Calculations on interstitial H in a non-crystalline In-Ga-Mg mixed oxide (In:Ga:Mg = 1:1:1 by moles of metal) (mean over sites, EF = E_CBM, vs. ½H2) with DD-PBE0 (remark: a learned potential made the glass; not checked against measurements) yield a defect formation energy, q = +1 of 0.21 eV and a formation energy E_f of the -1 charge state (-1 state restricted to the hydride) of 0.30 eV.
Calculations on Ir interstitial in amorphous SiBCN with an H content of 8% (charge state +1, averaged over the lowest-energy site in each cell) with DFT-r2SCAN (remark: this method missed its lab check; the glass is a bond-switching model; the guest binds to a flaw of the glass in some cells; an electronic state is unsure) yield a shortest interatomic distance from Ir of 2.03 Å.
With rev-vdW-DF2, we obtain for Ni(tmeda) adsorbed on Al-terminated Ni2Al3(10-11) (tmeda: tetramethylethylenediamine) a closest Ni(ads)–Al(surf) contact of 2.38 Å, a longest nickel-nitrogen bond length in the adsorbate of 2.20 Å, an intra-adsorbate C–N bond length of 1.48 Å and an internal C-C bond length of the adsorbate of 1.51 Å.
Calculations on Ir(cyclo[C(CH2)CHCHCHCH]) adsorbed on Ir(211) precovered with 3.7 O per nm² (1.09 nm² cell) with rev-vdW-DF2 (remark: this method missed its lab check on clean surfaces) yield a ΔEf (vs. Ir(s), CH4(g), H2(g)) of 4.89 eV.
Calculations on a defect pair of a missing O atom and an Al dopant on a Ge site in α-quartz germanium dioxide (P3121, trigonal) (charge 0, spin 1/2, about C1 symmetry, nucleus: O with 2 Ge at 1.74 to 1.76 Å, 1.76 Å from the atom with the most spin) with DFT-HSE06 yield a ¹⁷O A-tensor eigenvalue of smallest magnitude of -67.2 MHz, an oxygen-17 hyperfine interaction tensor eigenvalue with the middle absolute value of -67.7 MHz, a ¹⁷O HFC principal value Aii (greatest in magnitude) of -104 MHz and an A_iso^core(¹⁷O) of 8.21 MHz.
With DD-RSH-CAM, we obtain for Rh on Hf's site in 1T-HfS2 (P-3m1) (remark: this charge state isn't settled) a r_min(Rh–S), charge state q = +1 of 2.34 Å, a distance of the Rh atom from the lattice site, charge +1 of 0.45 Å, a r_min(Rh–S), charge state q = -1 of 2.43 Å and a distance of the Rh atom from the lattice site, charge -1 of 0.00 Å.
Calculations on an extra Cd atom in amorphous InGaZnO4 (charge +2, mean over cells) with HSE06 on r²SCAN geometries (remark: not checked against measurements; a learned potential made the glass; a lower path may be missing; the glass settles at the lowest site, which raises the barrier) yield a migration barrier over 10 Å from the lowest-energy site of 2.33 eV.
With PBEsol on r²SCAN+rVV10 geometries, we obtain for BaZrO3 in the perovskite structure with 1 Sc and 1 F substituting for Zr and O, respectively, per 8 f.u. (cell relaxed to zero stress, most favorable configuration found, in space group Pm, pseudocubic coordinate system with a ≤ b ≤ c) (remark: not checked against measurements; its symmetry isn't settled) a site-averaged aa component of the F Born effective charge tensor of -1.32 e, a mean Born effective charge Z*bb of F of -1.33 e and an average Born effective charge of F along the c axis of -2.40 e.